Calculated properties

Formula & Symmetry & Method & Remark & ω_max(Γ) [cm⁻¹] \\
\hline
tetragonal As2 Cu1 Ga3 Se2 & P-4m2, No. 115 & PBEsol & without LO-TO splitting & 270 \\